Simulation summary

With DFT (r2SCAN), we obtain for a Ga atom (bonded to 4 O; 3.63 Å from the defect) at an O vacancy holding two H (charge 0; as two H on metals; the missing O was bonded to 3 Zn; nearest metals Zn at 1.6 Å, Zn at 2.1 Å, Zn at 2.3 Å, Zn at 3.1 Å and In at 3.7 Å) in amorphous phase of InGaZnO4 (270 K/ps quench) (remark: such values missed their lab check; a learned potential made the glass; the sign means little, as η is near 1) a NQCC C_Q for Ga-71 of 13.0 MHz and an EFG asymmetry parameter η of 0.94.